Simulation summary

DFT (r2SCAN) predicts that CuCrTiS4 in P2/m has a net magnetization of 0.00 Bohr magnetons per atom.
r2SCAN+rVV10 predicts that TlNpSn2Cl8 in P-1, No. 2 has a net magnetization of 0.33 Bohr magnetons per atom.
DFT (r2SCAN) predicts that Zr2Fe21B6 in Fm-3m, No. 225 has a net magnetization of 1.70 Bohr magnetons per atom.
r2SCAN+U+rVV10 gives PuVCl5 in P2_1/m, No. 11 a net magnetization of 0.00 Bohr magnetons per atom.
DFT (r2SCAN) gives YSc5Ga3 in P6_3/mcm, No. 193 a net magnetization of 0.29 Bohr magnetons per atom.
r2SCAN+U gives Cu2MnO4 in I4_1/amd, No. 141 a net magnetization of 0.00 Bohr magnetons per atom.
r2SCAN+U+rVV10 predicts that Tl2HgMnCl6 in C2/m, No. 12 has a net magnetization of 0.00 Bohr magnetons per atom.
DFT (r2SCAN) predicts that NbVMn2 in P4/mmm, No. 123 has a net magnetization of 0.35 Bohr magnetons per atom.